Computed values

Task: estimate the r²SCAN+rVV10 result for tetragonal Pb2AcInTe4 in I-4m2.
Answer: formation energy -0.84 eV/atom

Task: estimate the r²SCAN+rVV10 result for orthorhombic RbTlBr4 in Pnna.
Answer: formation energy -1.08 eV/atom

Q: What does r2SCAN give for Cu2TiSb in P4/mmm?
A: The formation energy is -0.16 eV/atom.

Task: estimate the r2SCAN result for tetragonal Ti3PdZn2 in P4mm.
Answer: formation energy -0.35 eV/atom